First-principles data

r2SCAN+rVV10 gives monoclinic Ba₃P₁₄(010) deposited on tetragonal MnF₂(100) a work of separation per unit area of 0.60 J m-2, a shortest nearest-neighbour distance across the interface of 2.52 Å and an interface dipole potential step ΔV of -0.79 eV.